First-principles data

Compound, Symmetry, Case, Method, Remark, Result
orthorhombic Fe2KS3, No. 63, -, LDA, doubtful: it includes the strain energy of another functional's geometry, E_f -0.86 eV/atom
trigonal As3Ga5InP3(10-10) surface, No. 157, 18.1 Å thick, HSE06@PBE, -, calculated E_gap 1.59 eV